HSE06 on r2SCAN geometries gives an O atom (neighbours Ga at 1.81 Å (which has 4 O), In at 2.07 Å (5 O), In at 2.14 Å (4 O); 4.47 Å from the defect) at an O vacancy holding one H (charge 0; as H on metal; the missing O was bonded to 2 In and 1 Zn; nearest metals In at 2.0 Å, Zn at 2.1 Å, In at 2.6 Å, Ga at 3.2 Å and Ga at 3.3 Å) in a-InGaZnO4 cooled at a rate of 270 × 10¹² K/s (remark: a learned potential made the glass; it may ionize in a larger cell; this form is never the stable one in HSE06) a net s spin on the atom (in its PAW sphere) of 0.008 electrons and a net p spin on the atom (in its PAW sphere) of 0.034 electrons.